Relaxed structures from a DFT study of Cu on Zn's site next to Ga on Zn's site in ZnO (P63mc)

They can include metastable forms and reference structures, such as a clean host or a free molecule. Learned potentials proposed many of the starting structures, and made any amorphous part.

A periodic cell (CuGaO150Zn148), relaxed in DD-r2SCAN (23.1% exact exchange):
300
Lattice="16.1289 0 0 -8.0644 13.968 0 0 0 15.5288" pbc="T T T"
Zn 3.185 1.841 0.001
Zn 6.466 1.868 0.006
Zn 4.836 4.656 0.002
Zn 1.618 10.239 -0.001
Zn -4.855 10.254 -0.001
Zn 0.022 13.052 0.008
Cu -6.754 12.987 0.184
O -3.201 13.04 1.857
O -0.004 1.877 1.971
O 3.246 1.873 1.968
O 6.453 1.856 1.968
O 9.675 1.864 1.968
O 12.9 1.864 1.965
O -1.617 4.662 1.965
O 1.616 4.659 1.962
O 4.846 4.659 1.971
O 8.063 4.653 1.966
O 11.287 4.657 1.967
O -3.225 7.447 1.967
O 6.452 7.448 1.968
O -0.001 7.454 1.964
O 3.225 7.45 1.966
O 9.678 7.452 1.964
O -4.825 10.239 1.97
O 1.609 10.246 1.969
O 4.835 10.242 1.961
O 8.064 10.243 1.964
O -1.614 10.251 1.962
O 0 13.042 1.97
O 3.218 13.039 1.966
O 6.444 13.037 1.963
O -6.41 13.063 2.133
Zn 4.837 0.948 2.593
Zn 8.072 0.937 2.598
Zn 11.293 0.933 2.583
Zn 14.52 0.93 2.573
Zn 1.613 0.963 2.589
Zn -0.003 3.733 2.578
Zn 3.228 3.736 2.584
Zn 6.453 3.727 2.59
Zn 9.678 3.727 2.587
Zn 12.903 3.726 2.581
Zn -1.612 6.518 2.585
Zn 1.612 6.519 2.58
Zn 4.839 6.523 2.586
Zn 8.066 6.52 2.581
Zn 11.289 6.519 2.583
Zn -3.222 9.302 2.588
Zn 0.001 9.31 2.587
Zn 3.227 9.312 2.581
Zn 6.452 9.316 2.576
Zn 9.676 9.317 2.578
Zn -4.834 12.09 2.587
Zn -1.589 12.096 2.595
Zn 1.618 12.104 2.592
Zn 4.839 12.106 2.576
Zn 8.075 12.117 2.567
O 4.845 0.921 4.547
O 14.513 0.935 4.549
O 6.45 9.31 4.549
O -1.614 12.111 4.548
O 4.832 12.106 4.549
O 8.063 0.93 4.563
O 11.285 0.932 4.554
O 1.619 0.956 4.574
O -0.001 3.735 4.552
O 3.231 3.729 4.555
O 6.452 3.721 4.559
O 9.675 3.724 4.558
O 12.901 3.728 4.553
O -1.612 6.523 4.556
O 1.612 6.521 4.553
O 4.838 6.519 4.557
O 8.065 6.516 4.553
O 11.291 6.52 4.555
O -3.218 9.311 4.556
O -0.003 9.316 4.556
O 3.222 9.312 4.553
O 9.682 9.313 4.551
O -4.805 12.102 4.558
O 1.607 12.106 4.56
O 8.059 12.102 4.556
Zn -6.445 13.041 5.125
Zn -0.005 1.87 5.166
Zn 3.233 1.869 5.177
Zn 6.452 1.863 5.183
Zn 9.679 1.864 5.179
Zn 12.902 1.864 5.165
Zn -1.614 4.659 5.17
Zn 1.614 4.657 5.17
Zn 4.841 4.66 5.177
Zn 8.064 4.657 5.176
Zn 11.29 4.657 5.172
Zn -3.225 7.448 5.176
Zn 0 7.451 5.174
Zn 3.225 7.45 5.172
Zn 6.453 7.451 5.168
Zn 9.677 7.451 5.168
Zn -4.835 10.24 5.171
Zn -1.613 10.245 5.181
Zn 1.613 10.242 5.177
Zn 4.839 10.244 5.163
Zn 8.064 10.244 5.162
Zn -3.218 13.039 5.201
Zn 0.001 13.038 5.185
Zn 3.225 13.038 5.171
Zn 6.451 13.038 5.158
O -0.002 1.867 7.137
O 3.236 1.865 7.146
O 9.673 1.862 7.15
O 12.898 1.865 7.136
O -1.614 4.659 7.142
O 1.614 4.657 7.142
O 4.84 4.655 7.148
O 8.062 4.655 7.147
O 11.288 4.657 7.143
O 3.224 7.449 7.143
O 6.451 7.446 7.139
O 9.677 7.447 7.139
O -3.225 7.452 7.147
O -0.001 7.452 7.146
O -4.835 10.241 7.14
O -1.613 10.247 7.15
O 1.61 10.244 7.148
O 4.835 10.241 7.134
O 8.065 10.239 7.134
O -6.446 13.036 7.113
O 3.22 13.037 7.141
O 6.447 13.038 7.132
O 6.451 1.861 7.151
O -3.218 13.04 7.162
O -0.003 13.036 7.153
Zn 1.612 0.929 7.736
Zn 14.514 0.933 7.746
Zn 6.449 9.312 7.748
Zn -4.845 12.106 7.749
Zn 4.838 12.104 7.748
Zn 8.068 12.109 7.73
Zn 4.839 0.935 7.779
Zn 8.064 0.931 7.772
Zn 11.291 0.931 7.76
Zn -0.001 3.726 7.758
Zn 3.224 3.726 7.765
Zn 6.451 3.726 7.768
Zn 9.677 3.726 7.763
Zn 12.903 3.725 7.758
Zn -1.613 6.518 7.763
Zn 1.612 6.517 7.762
Zn 4.838 6.52 7.761
Zn 8.064 6.52 7.759
Zn 11.289 6.519 7.76
Zn -3.226 9.313 7.768
Zn -0.001 9.311 7.768
Zn 3.226 9.312 7.76
Zn 9.678 9.311 7.751
Zn -1.611 12.103 7.782
Zn 1.614 12.105 7.767
O 1.613 0.932 9.708
O 4.838 0.931 9.748
O 8.061 0.93 9.746
O 11.289 0.931 9.731
O 14.513 0.936 9.714
O -0.001 3.725 9.728
O 3.223 3.722 9.735
O 6.45 3.722 9.74
O 9.676 3.725 9.734
O 12.902 3.726 9.729
O -1.614 6.518 9.734
O 1.611 6.516 9.734
O 4.836 6.516 9.732
O 8.063 6.518 9.73
O 11.289 6.519 9.731
O -3.226 9.314 9.74
O -0.004 9.312 9.741
O 3.223 9.31 9.731
O 6.444 9.308 9.717
O 9.682 9.309 9.721
O -4.837 12.103 9.719
O 1.609 12.106 9.739
O 4.831 12.101 9.717
O 8.063 12.105 9.703
O -1.613 12.103 9.753
Zn 0.001 1.857 10.338
Zn 9.681 1.864 10.349
Zn 12.906 1.862 10.345
Zn -1.612 4.652 10.35
Zn 8.064 4.659 10.35
Zn 11.291 4.656 10.348
Zn 3.225 7.448 10.349
Zn 6.449 7.452 10.347
Zn 9.676 7.451 10.347
Zn 4.84 10.243 10.346
Zn 8.061 10.242 10.319
Zn -6.455 13.038 10.324
Zn 3.23 13.036 10.348
Zn 6.448 13.038 10.319
Zn 3.213 1.859 10.352
Zn 6.449 1.864 10.361
Zn 1.609 4.653 10.353
Zn 4.834 4.655 10.351
Zn -3.228 7.448 10.351
Zn -0.001 7.445 10.352
Zn -4.845 10.247 10.352
Zn -1.616 10.238 10.363
Zn 1.614 10.241 10.35
Zn -3.236 13.033 10.35
Zn 0.001 13.036 10.361
O -0.001 1.855 12.303
O 3.226 1.853 12.324
O 6.444 1.858 12.341
O 9.676 1.862 12.321
O 12.9 1.864 12.315
O 1.61 4.65 12.324
O -1.611 4.653 12.32
O 4.833 4.652 12.322
O 8.061 4.654 12.322
O 11.29 4.656 12.319
O -0.001 7.448 12.324
O 3.222 7.447 12.321
O 6.447 7.446 12.317
O 9.676 7.448 12.318
O -3.227 7.452 12.322
O -1.616 10.247 12.343
O 1.612 10.24 12.322
O 4.838 10.243 12.316
O 8.061 10.226 12.281
O -4.845 10.253 12.323
O -6.449 13.031 12.285
O -3.23 13.036 12.327
O -0.007 13.032 12.34
O 3.222 13.036 12.318
O 6.436 13.045 12.28
Zn 4.827 0.929 12.915
Zn 8.069 0.934 12.937
Zn 11.294 0.93 12.934
Zn 14.518 0.926 12.928
Zn -0.001 3.706 12.942
Zn 3.219 3.715 12.941
Zn 6.447 3.732 12.935
Zn 9.678 3.727 12.935
Zn 12.904 3.723 12.936
Zn -1.615 6.513 12.937
Zn 1.612 6.511 12.938
Zn 4.836 6.517 12.936
Zn 8.062 6.522 12.934
Zn 11.288 6.519 12.935
Zn -3.243 9.313 12.943
Zn 0.003 9.306 12.937
Zn 3.231 9.31 12.936
Zn 6.456 9.315 12.935
Zn 9.667 9.316 12.927
Zn -1.623 12.107 12.921
Zn 1.62 12.101 12.935
Zn 4.848 12.109 12.935
Zn 8.059 12.104 12.886
Zn 1.6 0.904 12.967
Zn -4.869 12.117 12.955
O 7.94 12.028 14.802
O 4.853 0.826 14.945
O 8.061 0.932 14.91
O 11.281 0.932 14.906
O 14.5 0.936 14.897
O 1.615 0.975 14.89
O -0.007 3.723 14.91
O 3.243 3.708 14.913
O 6.444 3.709 14.91
O 9.672 3.725 14.907
O 12.896 3.728 14.907
O -1.613 6.52 14.908
O 1.612 6.513 14.91
O 4.836 6.51 14.907
O 8.063 6.513 14.907
O 11.287 6.518 14.907
O -3.228 9.307 14.913
O -0.009 9.326 14.912
O 3.223 9.309 14.908
O 6.443 9.29 14.904
O 9.684 9.313 14.9
O -4.658 12.096 14.906
O 1.594 12.102 14.909
O 4.813 12.106 14.904
O -1.674 12.164 14.949
Zn 0.01 1.833 15.52
Zn 9.681 1.869 15.526
Zn 12.901 1.864 15.521
Zn 1.614 4.638 15.516
Zn -1.613 4.652 15.521
Zn 8.061 4.655 15.524
Zn 11.287 4.657 15.524
Zn -3.229 7.444 15.524
Zn 0 7.448 15.521
Zn 3.226 7.446 15.523
Zn 6.448 7.442 15.525
Zn 9.675 7.453 15.52
Zn -1.626 10.227 15.525
Zn 4.846 10.246 15.515
Zn 8.063 10.246 15.517
Ga -3.233 13.027 15.519
Zn 3.219 13.038 15.523
Zn 6.453 13.038 15.513

A periodic cell (CuGaO150Zn148, charge +1, net moment 1 μB), relaxed in r2SCAN:
300
Lattice="16.1778 0 0 -8.0889 14.0103 0 0 0 15.6339" pbc="T T T"
Zn 0.002 1.863 0
Zn 3.237 1.865 0.005
Zn 6.469 1.88 0.011
Zn 9.706 1.873 0.006
Zn 12.944 1.867 0.003
Zn -1.62 4.66 0.006
Zn 1.62 4.659 0.002
Zn 4.85 4.674 0
Zn -3.244 7.468 0.004
Zn 3.236 7.471 0.002
Zn -4.847 10.265 0
Zn 1.639 10.278 0.003
Zn 4.865 10.278 0.004
Zn -6.467 13.072 0
Zn -3.245 13.079 0.008
Zn 0.013 13.093 0.018
Zn 3.246 13.083 0.012
O -1.599 10.278 1.927
O 0.004 1.865 1.976
O 3.242 1.861 1.979
O 6.471 1.865 1.982
O 9.701 1.864 1.98
O 12.941 1.866 1.979
O -1.617 4.669 1.981
O 1.619 4.669 1.978
O 4.852 4.67 1.976
O 8.086 4.669 1.974
O 11.322 4.67 1.974
O -3.233 7.476 1.977
O 0 7.479 1.966
O 3.232 7.475 1.978
O 6.469 7.473 1.974
O 9.707 7.473 1.974
O -4.841 10.274 1.973
O 1.615 10.275 1.971
O 4.853 10.276 1.979
O 8.094 10.274 1.974
O -6.461 13.072 1.975
O -3.218 13.064 1.966
O -0.01 13.07 1.974
O 3.232 13.075 1.984
O 6.474 13.074 1.974
Zn 1.619 0.931 2.607
Zn 4.856 0.927 2.613
Zn 8.087 0.934 2.617
Zn 11.324 0.936 2.611
Zn 14.561 0.932 2.604
Zn 0.001 3.732 2.607
Zn 3.236 3.733 2.607
Zn 6.469 3.738 2.608
Zn 9.705 3.737 2.605
Zn 12.94 3.736 2.605
Zn -1.616 6.537 2.604
Zn 1.617 6.537 2.606
Zn 4.852 6.539 2.605
Zn 8.088 6.539 2.601
Zn 11.324 6.539 2.603
Zn -3.22 9.345 2.597
Zn 0.005 9.338 2.614
Zn 3.238 9.341 2.61
Zn 6.475 9.341 2.604
Zn 9.713 9.34 2.603
Zn -4.849 12.139 2.609
Zn -1.614 12.127 2.624
Zn 1.618 12.141 2.614
Zn 4.857 12.143 2.61
Zn 8.093 12.142 2.604
O 1.62 0.931 4.584
O 4.855 0.927 4.588
O 8.086 0.929 4.591
O 11.321 0.933 4.587
O 14.56 0.933 4.581
O 0.001 3.736 4.584
O 3.234 3.734 4.585
O 6.468 3.734 4.585
O 9.704 3.735 4.582
O 12.941 3.737 4.582
O -1.615 6.541 4.582
O 1.614 6.541 4.584
O 4.849 6.54 4.583
O 8.087 6.539 4.579
O 11.325 6.54 4.58
O -3.225 9.345 4.575
O 0 9.342 4.585
O 3.231 9.343 4.587
O 6.471 9.342 4.582
O 9.712 9.342 4.581
O -4.847 12.142 4.584
O -1.616 12.136 4.593
O 1.613 12.141 4.589
O 4.852 12.142 4.587
O 8.092 12.143 4.581
Zn 0 1.867 5.207
Zn 3.236 1.867 5.212
Zn 6.469 1.869 5.217
Zn 9.706 1.87 5.213
Zn 12.943 1.868 5.207
Zn -1.619 4.67 5.206
Zn 1.617 4.671 5.211
Zn 4.851 4.673 5.209
Zn 8.087 4.672 5.207
Zn 11.323 4.671 5.206
Zn -3.236 7.474 5.205
Zn 0 7.472 5.219
Zn 3.232 7.473 5.215
Zn 6.469 7.473 5.207
Zn 9.705 7.472 5.205
Zn -4.848 10.272 5.209
Zn -1.615 10.268 5.23
Zn 1.617 10.274 5.224
Zn 4.853 10.274 5.212
Zn 8.09 10.274 5.206
Zn -6.469 13.074 5.211
Zn -3.235 13.074 5.223
Zn 0.001 13.076 5.225
Zn 3.236 13.076 5.214
Zn 6.473 13.076 5.208
O 0 1.868 7.186
O 3.236 1.868 7.192
O 6.468 1.869 7.198
O 9.703 1.87 7.193
O 12.942 1.868 7.186
O -1.62 4.67 7.185
O 1.615 4.674 7.191
O 4.849 4.674 7.188
O 8.086 4.672 7.186
O 11.322 4.671 7.185
O -3.238 7.474 7.186
O -0.004 7.476 7.199
O 3.227 7.476 7.196
O 6.466 7.474 7.186
O 9.703 7.473 7.184
O -4.849 10.274 7.191
O -1.614 10.271 7.209
O 1.612 10.276 7.206
O 4.848 10.274 7.192
O 8.088 10.275 7.185
O -6.468 13.074 7.191
O -3.235 13.075 7.203
O 0 13.078 7.206
O 3.232 13.076 7.194
O 6.471 13.076 7.187
Zn 1.615 0.934 7.811
Zn 4.85 0.937 7.82
Zn 8.088 0.942 7.819
Zn 11.325 0.938 7.81
Zn 14.559 0.934 7.811
Zn -0.003 3.735 7.811
Zn 3.232 3.738 7.812
Zn 6.468 3.744 7.811
Zn 9.704 3.741 7.812
Zn 12.939 3.736 7.809
Zn -1.624 6.534 7.811
Zn 1.614 6.537 7.823
Zn 4.849 6.542 7.813
Zn 8.085 6.541 7.81
Zn 11.32 6.538 7.808
Zn -3.238 9.335 7.82
Zn 0.003 9.335 7.837
Zn 3.235 9.342 7.824
Zn 6.471 9.341 7.811
Zn 9.704 9.339 7.808
Zn -4.857 12.139 7.819
Zn -1.618 12.141 7.819
Zn 1.621 12.145 7.824
Zn 4.855 12.143 7.813
Zn 8.087 12.141 7.812
O 1.616 0.933 9.792
O 4.851 0.93 9.809
O 8.086 0.937 9.809
O 11.322 0.939 9.791
O 14.558 0.934 9.791
O -0.004 3.735 9.791
O 3.232 3.737 9.793
O 6.464 3.743 9.792
O 9.7 3.74 9.793
O 12.935 3.736 9.789
O -1.628 6.533 9.794
O 1.604 6.542 9.808
O 4.842 6.545 9.794
O 8.08 6.542 9.789
O 11.316 6.538 9.789
O -3.23 9.339 9.805
O 0.002 9.337 9.831
O 6.468 9.343 9.791
O 9.706 9.341 9.789
O 3.225 9.35 9.81
O -4.848 12.142 9.809
O -1.616 12.143 9.81
O 4.852 12.145 9.794
O 8.089 12.142 9.792
O 1.613 12.152 9.816
Zn -0.004 1.868 10.416
Zn 3.226 1.873 10.415
Zn 6.466 1.884 10.414
Zn 9.712 1.878 10.416
Zn 12.944 1.87 10.415
Zn -1.624 4.661 10.417
Zn 1.612 4.665 10.417
Zn 4.846 4.678 10.417
Zn 8.084 4.677 10.416
Zn 11.32 4.671 10.416
Zn -3.247 7.462 10.415
Zn -0.02 7.456 10.427
Zn 3.228 7.475 10.422
Zn 6.464 7.475 10.418
Zn 9.698 7.472 10.414
Zn -4.858 10.266 10.418
Zn -1.62 10.269 10.418
Zn 1.619 10.287 10.433
Zn 4.857 10.278 10.419
Zn 8.087 10.273 10.416
Zn -6.478 13.079 10.414
Zn -3.238 13.077 10.397
Zn -0.001 13.087 10.395
Zn 3.246 13.088 10.418
Zn 6.473 13.078 10.417
O 0.002 1.863 12.396
O 3.242 1.85 12.397
O 6.464 1.871 12.396
O 9.696 1.857 12.399
O 12.942 1.866 12.394
O -1.628 4.653 12.396
O 1.614 4.658 12.397
O 4.842 4.674 12.397
O 8.083 4.67 12.396
O 11.318 4.669 12.396
O -0.051 7.424 12.424
O -3.245 7.48 12.396
O 3.211 7.484 12.404
O 6.459 7.476 12.397
O 9.698 7.473 12.393
O -4.843 10.272 12.398
O 1.633 10.34 12.432
O 4.857 10.284 12.398
O 8.095 10.278 12.395
O -1.632 10.38 12.416
O -3.146 13.033 12.436
O -0.091 13.044 12.434
O -6.449 13.075 12.397
O 3.227 13.095 12.4
O 6.475 13.077 12.397
Zn 1.612 0.934 13.03
Zn 14.56 0.935 13.026
Zn 4.854 0.956 13.036
Zn 8.079 0.971 13.036
Zn 11.33 0.951 13.035
Zn -0.007 3.729 13.028
Zn 3.233 3.728 13.025
Zn 9.7 3.739 13.023
Zn 12.93 3.729 13.029
Zn 6.462 3.751 13.025
Zn -1.668 6.503 13.046
Zn 1.613 6.516 13.033
Zn 4.84 6.545 13.023
Zn 8.078 6.541 13.022
Zn 11.31 6.538 13.023
Cu 0.208 9.216 13.018
Zn -3.224 9.334 13.02
Zn 3.256 9.348 13.036
Zn 6.476 9.345 13.024
Zn 9.707 9.338 13.023
Zn -4.866 12.124 13.029
Ga -1.613 12.125 13.015
Zn 8.093 12.144 13.022
Zn 4.855 12.152 13.025
Zn 1.633 12.187 13.053
O 0.041 9.326 14.939
O -1.607 12.136 14.893
O 1.624 0.929 15.006
O 4.862 0.922 15.004
O 8.081 0.93 15.003
O 11.32 0.936 15.009
O 14.56 0.933 15.004
O -0.001 3.732 15.005
O 3.238 3.727 15.002
O 6.467 3.735 15.001
O 9.701 3.734 15.001
O 12.938 3.735 15.005
O -1.624 6.534 15.016
O 1.621 6.53 15.005
O 4.85 6.539 15
O 8.086 6.539 15
O 11.322 6.539 15
O -3.219 9.342 14.994
O 3.245 9.343 15.008
O 6.476 9.343 15.002
O 9.716 9.341 15.001
O -4.838 12.138 14.998
O 4.851 12.146 15.003
O 8.096 12.142 14.999
O 1.611 12.152 15.016
Zn 8.086 4.674 15.632
Zn 11.32 4.67 15.632
Zn 0.003 7.454 15.628
Zn 6.468 7.474 15.631
Zn 9.702 7.472 15.631
Zn -1.586 10.235 15.595
Zn 8.095 10.273 15.631
Zn 6.476 13.075 15.631

A periodic cell (CuGaO150Zn148), relaxed in r2SCAN:
300
Lattice="16.1778 0 0 -8.0889 14.0103 0 0 0 15.6339" pbc="T T T"
Zn 3.186 1.841 0.008
Zn -0.008 1.856 0
Zn 6.481 1.873 0.007
Zn 4.843 4.666 0.002
Zn -4.86 10.27 0.003
Zn -1.625 10.251 0.002
Zn 1.623 10.268 0.001
Zn 0.017 13.089 0.008
Cu -6.713 13.06 0.155
O -3.216 13.08 1.874
O 0.001 1.877 1.981
O 3.249 1.874 1.978
O 6.471 1.863 1.976
O 9.704 1.869 1.974
O 12.941 1.869 1.972
O -1.62 4.674 1.972
O 1.621 4.672 1.973
O 4.858 4.674 1.977
O 8.086 4.67 1.972
O 11.321 4.672 1.973
O -3.235 7.472 1.974
O 0 7.476 1.972
O 3.237 7.475 1.974
O 6.475 7.48 1.973
O 9.707 7.479 1.971
O -4.842 10.278 1.979
O -1.619 10.281 1.973
O 1.618 10.277 1.977
O 4.857 10.278 1.97
O 8.1 10.296 1.963
O 0.001 13.08 1.977
O 3.237 13.077 1.972
O 6.484 13.077 1.961
O -6.418 13.114 2.064
Zn 8.096 0.94 2.616
Zn 11.326 0.936 2.602
Zn 14.56 0.936 2.598
Zn 1.619 0.976 2.634
Zn 4.855 0.955 2.617
Zn -0.003 3.746 2.604
Zn 3.239 3.748 2.607
Zn 6.472 3.74 2.609
Zn 9.706 3.739 2.604
Zn 12.941 3.738 2.6
Zn -1.617 6.538 2.603
Zn 1.619 6.541 2.602
Zn 4.858 6.546 2.603
Zn 8.09 6.54 2.599
Zn 11.323 6.539 2.601
Zn -3.231 9.33 2.611
Zn 0.004 9.338 2.607
Zn 3.241 9.343 2.601
Zn 9.706 9.345 2.6
Zn 6.481 9.352 2.593
Zn -4.839 12.128 2.621
Zn -1.59 12.132 2.618
Zn 1.627 12.142 2.609
Zn 4.862 12.147 2.594
Zn 8.103 12.159 2.61
O 1.624 0.95 4.607
O 4.857 0.924 4.577
O 8.086 0.933 4.588
O 11.322 0.935 4.579
O 14.562 0.936 4.576
O 0.001 3.742 4.581
O 3.24 3.738 4.583
O 6.47 3.732 4.584
O 9.705 3.736 4.581
O 12.942 3.739 4.578
O -1.617 6.542 4.581
O 1.618 6.54 4.58
O 4.855 6.541 4.58
O 8.09 6.539 4.577
O 11.325 6.541 4.579
O -3.23 9.342 4.584
O -0.002 9.345 4.583
O 3.236 9.343 4.578
O 6.477 9.346 4.572
O 9.711 9.346 4.576
O -4.829 12.146 4.585
O -1.622 12.148 4.576
O 1.615 12.144 4.583
O 4.857 12.146 4.573
O 8.099 12.149 4.583
Zn -0.006 1.877 5.214
Zn 3.246 1.877 5.225
Zn 6.473 1.869 5.222
Zn 9.708 1.87 5.214
Zn 12.942 1.87 5.204
Zn -1.619 4.673 5.208
Zn 1.619 4.672 5.212
Zn 4.856 4.676 5.214
Zn 8.088 4.672 5.21
Zn 11.324 4.672 5.206
Zn -3.235 7.471 5.212
Zn 0.001 7.474 5.211
Zn 3.237 7.474 5.207
Zn 6.474 7.477 5.203
Zn 9.707 7.475 5.205
Zn -4.849 10.272 5.214
Zn -1.616 10.275 5.219
Zn 1.62 10.274 5.212
Zn 4.857 10.277 5.2
Zn 8.092 10.278 5.208
Zn -6.459 13.084 5.205
Zn -3.227 13.08 5.244
Zn 0.003 13.077 5.221
Zn 3.239 13.077 5.206
Zn 6.474 13.08 5.206
O 0 1.871 7.19
O 3.243 1.868 7.198
O 6.468 1.865 7.197
O 9.702 1.867 7.191
O 12.94 1.869 7.182
O -1.618 4.671 7.186
O 1.619 4.669 7.189
O 4.853 4.669 7.192
O 8.086 4.669 7.188
O 11.323 4.671 7.184
O -3.236 7.475 7.19
O 0 7.474 7.189
O 3.235 7.472 7.185
O 6.471 7.472 7.181
O 9.706 7.472 7.183
O -4.85 10.275 7.188
O -1.618 10.279 7.195
O 1.616 10.275 7.19
O 4.852 10.274 7.177
O 8.091 10.275 7.184
O -6.465 13.077 7.184
O -3.23 13.079 7.21
O -0.004 13.075 7.196
O 3.233 13.076 7.184
O 6.471 13.078 7.183
Zn 1.618 0.936 7.812
Zn 4.853 0.937 7.842
Zn 8.088 0.934 7.825
Zn 11.325 0.934 7.812
Zn 14.558 0.937 7.81
Zn -0.001 3.738 7.818
Zn 3.235 3.738 7.825
Zn 6.47 3.737 7.821
Zn 9.706 3.738 7.814
Zn 12.941 3.737 7.811
Zn -1.618 6.538 7.816
Zn 1.618 6.538 7.815
Zn 4.854 6.54 7.813
Zn 8.088 6.539 7.811
Zn 11.323 6.538 7.812
Zn -3.235 9.34 7.824
Zn 0 9.339 7.82
Zn 3.237 9.34 7.811
Zn 6.469 9.34 7.805
Zn 9.708 9.339 7.811
Zn -4.854 12.14 7.821
Zn -1.614 12.14 7.838
Zn 1.619 12.142 7.818
Zn 4.852 12.141 7.805
Zn 8.091 12.145 7.806
O 1.617 0.934 9.791
O 4.848 0.932 9.82
O 8.084 0.932 9.806
O 11.322 0.933 9.791
O 14.558 0.938 9.786
O -0.001 3.734 9.796
O 3.232 3.729 9.804
O 6.468 3.732 9.801
O 9.704 3.736 9.792
O 12.94 3.736 9.789
O -1.619 6.537 9.794
O 1.616 6.535 9.794
O 4.851 6.534 9.792
O 8.087 6.537 9.79
O 11.323 6.537 9.791
O -3.237 9.341 9.803
O -0.004 9.339 9.8
O 3.233 9.338 9.79
O 6.465 9.335 9.782
O 9.711 9.337 9.789
O -4.852 12.138 9.798
O -1.62 12.14 9.817
O 1.613 12.142 9.798
O 4.846 12.138 9.783
O 8.087 12.141 9.786
Zn -0.001 1.865 10.423
Zn 3.223 1.866 10.439
Zn 6.469 1.87 10.432
Zn 9.708 1.87 10.418
Zn 12.941 1.869 10.416
Zn -1.62 4.667 10.42
Zn 1.614 4.669 10.424
Zn 4.849 4.669 10.422
Zn 8.088 4.671 10.419
Zn 11.324 4.669 10.417
Zn -3.238 7.468 10.419
Zn -0.001 7.468 10.42
Zn 3.234 7.47 10.418
Zn 6.468 7.47 10.416
Zn 9.705 7.47 10.417
Zn -4.857 10.273 10.43
Zn -1.619 10.268 10.432
Zn 1.618 10.271 10.418
Zn 4.852 10.273 10.414
Zn 8.085 10.267 10.398
Zn -6.473 13.076 10.409
Zn -3.244 13.071 10.433
Zn 0.001 13.076 10.431
Zn 3.236 13.076 10.417
Zn 6.463 13.078 10.399
O 0.003 1.857 12.401
O 3.223 1.852 12.426
O 6.46 1.862 12.421
O 9.702 1.867 12.398
O 12.937 1.869 12.395
O -1.618 4.666 12.399
O 1.614 4.664 12.403
O 4.844 4.663 12.403
O 8.084 4.667 12.399
O 11.322 4.669 12.396
O -3.237 7.471 12.399
O -0.002 7.469 12.4
O 3.232 7.468 12.397
O 6.465 7.466 12.395
O 9.704 7.468 12.396
O -4.859 10.281 12.412
O -1.621 10.275 12.42
O 1.616 10.271 12.399
O 4.85 10.272 12.393
O 8.084 10.256 12.374
O -6.469 13.067 12.386
O -3.245 13.07 12.422
O -0.009 13.071 12.419
O 3.229 13.076 12.396
O 6.455 13.081 12.374
Zn 4.843 0.931 13.008
Zn 8.092 0.937 13.024
Zn 11.324 0.934 13.022
Zn 14.555 0.932 13.018
Zn -0.004 3.725 13.027
Zn 3.227 3.73 13.03
Zn 6.466 3.742 13.024
Zn 9.705 3.737 13.023
Zn 12.94 3.735 13.024
Zn -1.62 6.532 13.024
Zn 1.616 6.533 13.025
Zn 4.848 6.535 13.023
Zn 8.085 6.538 13.021
Zn 11.322 6.535 13.023
Zn -3.246 9.334 13.028
Zn 0.004 9.332 13.024
Zn 3.236 9.336 13.021
Zn 6.467 9.336 13.018
Zn 9.698 9.336 13.016
Zn -4.879 12.144 13.049
Zn -1.624 12.139 13.008
Zn 1.621 12.136 13.022
Zn 4.851 12.141 13.018
Zn 8.077 12.134 12.963
Zn 1.6 0.904 13.061
O 8.037 12.113 14.918
O 4.85 0.829 15.046
O 1.598 0.894 15.029
O 8.079 0.931 15.005
O 11.314 0.932 15.001
O 14.548 0.935 14.997
O -0.001 3.728 15.006
O 3.24 3.701 15.012
O 6.457 3.719 15.006
O 9.698 3.736 15.002
O 12.937 3.738 15.003
O -1.617 6.538 15.003
O 1.618 6.532 15.005
O 4.85 6.529 15.003
O 8.085 6.536 15.001
O 11.32 6.539 15.002
O -3.238 9.338 15.008
O 3.233 9.337 15.001
O 6.47 9.335 14.998
O 9.712 9.349 14.998
O -0.008 9.353 15.006
O 1.599 12.138 15.004
O 4.839 12.14 14.997
O -4.741 12.158 15.038
O -1.694 12.193 15.045
Zn 9.706 1.872 15.631
Zn 12.934 1.869 15.627
Zn -1.618 4.667 15.627
Zn 1.618 4.66 15.629
Zn 8.081 4.669 15.628
Zn 11.319 4.671 15.629
Zn -3.238 7.463 15.63
Zn 0.001 7.47 15.628
Zn 3.235 7.468 15.631
Zn 6.466 7.469 15.629
Zn 9.703 7.474 15.626
Zn 4.853 10.273 15.625
Zn 8.086 10.275 15.616
Ga -3.254 13.062 15.63
Zn 3.228 13.075 15.628
Zn 6.462 13.076 15.612
